formula  symmetry  case  method  remark  result
Hf₅In  P6̄2m  -  BEEF-vdW  -  density of states within about 0.2 eV of the Fermi level 0.723 states/eV per atom
Zr2Sn  P63/mmc  (10-10) surface, 8.7 Å film  LDA  -  density of states within about 0.2 eV of the Fermi level 1.027 states/eV per atom
BaGa₂Al₄  Cmmm  -  r2SCAN+D3(BJ)  doubtful  density of states within about 0.2 eV of the Fermi level 0.282 states/eV per atom
Ru2Co3Ni2  Cm  -  PBEsol  -  density of states within about 0.2 eV of the Fermi level 1.377 states/eV per atom; spin polarisation near the Fermi level -15.39 %; largest spin moment on one atom 1.253 μB
BaMgGa₃  I4̄m2  (100) slab, 11.3 Å thick film  PBEsol  -  density of states within about 0.2 eV of the Fermi level 0.465 states/eV per atom
Ti5Ru6Al  Immm  (001) surface, 19.3 Å film  HSE06  -  density of states within about 0.2 eV of the Fermi level 0.256 states/eV per atom
IrNiCuAl  -  film, in (110) orientation,, around 8 angstroms thick, outermost aluminum swapped out for platinum  HSE06  -  density of states within about 0.2 eV of the Fermi level 0.521 states/eV per atom
WPt₂Ge₃  Pmc2₁  (010) slab, 9.3 Å thick film  HSE12s  -  density of states within about 0.2 eV of the Fermi level 0.481 states/eV per atom
Sc₂Au₂Zn₃  -  film, in (100) orientation,, approximately 9 Å thick, indexed in the unit cell of the ordered structure  vdW-DF-C09  -  density of states within about 0.2 eV of the Fermi level 0.765 states/eV per atom
Mg₂Tl  P6̄2m  -  LDA  -  density of states within about 0.2 eV of the Fermi level 0.387 states/eV per atom
Ca₄Zn₃In  I4/mmm  -  r2SCAN  -  density of states within about 0.2 eV of the Fermi level 0.550 states/eV per atom
Mg₄NiAu₂  R3̄m  (101̄0) slab, 5.2 Å thick film  HSE06  -  density of states within about 0.2 eV of the Fermi level 0.361 states/eV per atom
IrRh2CoAl4  R-3m  -  LDA  -  density of states within about 0.2 eV of the Fermi level 0.398 states/eV per atom
CaZn₂GaAl  -  film, in (100) orientation,, approximately 10 Å in thickness, {100}-oriented in the parent tetragonal frame, indium in place of the outermost aluminum  HSE06  doubtful  density of states within about 0.2 eV of the Fermi level 0.318 states/eV per atom
Ti₂InS  R3m  (112̄0) slab, 6.7 Å thick film  r2SCAN  -  density of states within about 0.2 eV of the Fermi level 0.890 states/eV per atom
Ca2LaAg2Ge2  R-3m  -  r2SCAN+SOC  -  density of states within about 0.2 eV of the Fermi level 0.304 states/eV per atom
RuPtP  F4̄3m  (110) slab, 11.8 Å thick film  HSE06  doubtful  density of states within about 0.2 eV of the Fermi level 0.342 states/eV per atom
Co₃Cu  P4/mmm  (110) slab, 8.7 Å thick film  HSE06  doubtful: the cells may be in different spin or electronic states, so their differences needn't come from the stated change  density of states within about 0.2 eV of the Fermi level 0.171 states/eV per atom; spin polarisation near the Fermi level 11.15 %; largest spin moment on one atom 2.208 μB
IrRh3Cu3  P63/m  (0001) surface, 10.8 Å film  r2SCAN  -  density of states within about 0.2 eV of the Fermi level 1.080 states/eV per atom
Ta₃Cu₂Al₃  P3m1  (112̄0) slab, 6.5 Å thick film  r2SCAN  -  density of states within about 0.2 eV of the Fermi level 0.562 states/eV per atom
W₅Ag  Cmmm  (100) slab, 9.1 Å thick film  mBEEF  -  density of states within about 0.2 eV of the Fermi level 0.990 states/eV per atom
VMn₂Ga  Fm3̄m  (110) slab, 6.1 Å thick film  r2SCAN  doubtful  density of states within about 0.2 eV of the Fermi level 0.579 states/eV per atom; spin polarisation near the Fermi level -14.01 %; largest spin moment on one atom 3.896 μB
MoO₂  -  film, in (110) orientation,, approximately 10 Å thick  PBEsol  -  density of states within about 0.2 eV of the Fermi level 0.429 states/eV per atom
Mg4ScRh5  P4/mmm  -  r2SCAN+SOC  doubtful  density of states within about 0.2 eV of the Fermi level 0.504 states/eV per atom
V₄C₂PS  P6̄m2  (112̄0) slab, 7.6 Å thick film  rMS-RPBEl  -  density of states within about 0.2 eV of the Fermi level 0.716 states/eV per atom
La₃NiSi₃  Imm2  (010) slab, 6.5 Å thick film  HSE06  -  density of states within about 0.2 eV of the Fermi level 0.891 states/eV per atom
BaAu  Pnma  (100) slab, 4.1 Å thick film  PBEsol  doubtful  density of states within about 0.2 eV of the Fermi level 1.452 states/eV per atom
SrNi₄P₂  P4₂/mnm  (001) slab, 8.7 Å thick film  vdW-DF3-opt2  -  density of states within about 0.2 eV of the Fermi level 0.895 states/eV per atom
AuAl  Pnma  (100) surface, 12.4 Å film  r2SCAN+SOC  doubtful  density of states within about 0.2 eV of the Fermi level 0.317 states/eV per atom
ThFe₂Ge₂  I4/mmm  (101) slab, 11.3 Å thick film  rVV10  -  density of states within about 0.2 eV of the Fermi level 0.908 states/eV per atom; spin polarisation near the Fermi level -27.26 %; largest spin moment on one atom 2.004 μB
RhCo₃  P4/mmm  (110) slab, 7.2 Å thick film  r2SCAN  -  density of states within about 0.2 eV of the Fermi level 0.872 states/eV per atom; spin polarisation near the Fermi level -72.01 %; largest spin moment on one atom 2.101 μB
Sr₂NiCu₃Si₂  P3m1  (112̄0) slab, 4.1 Å thick film  PBEsol  -  density of states within about 0.2 eV of the Fermi level 0.649 states/eV per atom